Relaxed structures from a DFT study of Ba on Hf's site next to W on Hf's site in HfO2 (P21/c)

They can include metastable forms, forms that only their symmetry keeps from distorting, and reference structures, such as a clean host or a free molecule. Many lattices were held, and may come from another functional. Learned potentials proposed many of the starting structures, and made any amorphous part.

A supercell with the defect (1 Ba, 46 Hf, 96 O and 1 W atoms), relaxed in r2SCAN:
144
Lattice="-4.2489 10.3633 -5.2169 4.2489 10.3633 5.2169 11.0918 -5.1816 -5.2374" pbc="T T T"
Ba 7.935 5.196 -9.084
O 6.119 6.59 -7.81
O 6.472 3.666 -7.663
O 6.703 9.054 -7.743
O 8.486 0.925 -7.073
O 3.341 6.031 -7.025
O 8.464 11.226 -7.021
Hf 5.086 4.966 -6.757
O 8.788 5.974 -6.768
Hf 5.093 10.123 -6.771
Hf 7.226 2.32 -6.326
Hf 2.216 7.554 -6.323
Hf 7.277 7.552 -6.305
O 9.073 3.503 -6.062
O 9.033 8.595 -6.08
O 8.978 -1.649 -6.025
O 3.905 3.458 -6.018
O 3.915 8.635 -6.028
O -1.307 8.718 -5.961
O 10.733 -3.804 -5.524
O 10.926 6.328 -5.392
O 0.637 6.404 -5.357
O 5.718 1.244 -5.344
O 10.846 1.3 -5.345
O 5.724 6.411 -5.29
O 10.828 11.518 -5.349
O 0.605 11.613 -5.318
O 5.699 11.579 -5.336
O 6.246 3.913 -5.106
O 1.086 9.072 -5.063
O 6.247 9.062 -5.146
O 8.042 1.713 -4.444
O 2.924 6.918 -4.415
O 8.031 6.907 -4.415
O 2.919 12.074 -4.432
O 8.004 12.054 -4.433
Hf -0.457 7.824 -4.258
Hf 9.817 -2.412 -4.151
Hf 9.683 13.135 -4.166
Hf -0.439 13.217 -4.162
Hf 4.657 2.817 -4.133
Hf 9.747 2.77 -4.086
Hf 4.649 7.98 -4.132
Hf 9.74 7.985 -4.145
Hf 4.642 13.15 -4.146
Hf 6.881 0.197 -3.69
Hf 12 0.226 -3.719
Hf 1.788 5.388 -3.689
Hf 6.86 5.389 -3.698
Hf 11.992 5.418 -3.688
Hf 11.948 10.54 -3.726
Hf 1.745 10.58 -3.664
Hf 6.848 10.555 -3.711
Hf 6.868 15.761 -3.723
O 3.511 4.355 -3.452
O 8.595 -0.894 -3.423
O 8.578 4.303 -3.44
O 3.478 9.492 -3.42
O 8.58 9.468 -3.439
O 3.477 14.663 -3.431
O 8.568 14.686 -3.441
O -1.112 9.36 -3.128
O 10.388 6.513 -2.769
O 10.384 11.609 -2.754
O 5.3 1.328 -2.721
O 10.396 1.323 -2.732
O 5.305 6.533 -2.713
O 0.237 6.604 -2.717
O 0.168 11.702 -2.688
O 5.32 11.693 -2.742
O 5.3 16.885 -2.74
O 5.79 -1.33 -2.478
O 5.803 3.845 -2.513
O 10.874 3.839 -2.513
O 0.671 3.904 -2.506
O 5.8 9.029 -2.524
O 10.898 9.016 -2.512
O 0.701 14.226 -2.496
O 5.792 14.198 -2.512
O 0.951 9.276 -2.117
O 2.479 0.867 -1.763
O 7.625 0.864 -1.823
O 7.606 6.042 -1.803
O 2.525 6.059 -1.799
O 12.694 6.079 -1.841
O 7.613 11.219 -1.82
O 2.599 11.337 -1.847
O 2.533 16.428 -1.813
Hf 4.234 15.306 -1.556
Hf 4.207 -0.206 -1.513
Hf -0.91 4.995 -1.508
Hf 4.265 4.991 -1.53
Hf 9.324 4.965 -1.534
Hf 9.322 10.132 -1.538
Hf 4.244 10.167 -1.539
Hf -0.909 15.309 -1.536
W -0.835 10.057 -1.399
Hf 1.335 2.445 -1.103
Hf 6.435 2.366 -1.097
Hf 11.51 2.368 -1.103
Hf 1.392 7.565 -1.054
Hf 6.44 7.564 -1.091
Hf 11.554 7.576 -1.085
Hf 1.349 12.744 -1.108
Hf 6.452 12.74 -1.095
Hf 1.255 17.9 -1.139
O 3.128 3.474 -0.916
O 8.158 3.438 -0.838
O 13.087 3.544 -0.818
O 3.127 8.635 -0.789
O 8.161 8.629 -0.817
O 3.044 13.854 -0.801
O 9.986 6.441 -0.136
O 4.875 6.455 -0.097
O 4.883 11.634 -0.134
O 0.006 19.229 -0.146
O 10.429 3.919 0.106
O 0.223 3.992 0.089
O 5.409 3.953 0.088
O 5.41 9.129 0.09
O 10.46 9.109 0.113
O 0.237 14.215 0.121
O 5.374 14.287 0.108
O 0.148 9.114 0.165
O 2.039 2.113 0.79
O 7.19 6.904 0.799
O 12.304 6.909 0.795
O 2.058 6.97 0.837
O 2.07 12.096 0.801
O 7.196 12.091 0.812
O 2.002 17.296 0.793
Hf 3.828 8.009 1.081
Hf 8.899 7.99 1.086
Hf 3.795 13.185 1.079
Hf 6.016 5.402 1.521
Hf 6.006 10.593 1.515
O 2.695 4.453 1.744
O 2.596 9.499 1.79
O 7.73 9.489 1.824
O 2.617 14.702 1.8
O 4.451 11.714 2.436
O 4.44 6.529 2.499
O 4.94 9.049 2.653
Hf 3.317 10.155 3.665
